DFT results

With r2SCAN+D3(BJ), we obtain for C10H10Cl4N2Pt [C2/m] (at 6 GPa) a hole effective mass (harmonic mean over directions) of 3.085 m0.
Calculations on Li2MgSiS4 [I-4] with r2SCAN (remark: doubtful) yield a hole effective mass (harmonic mean over directions) of 1.411 m0.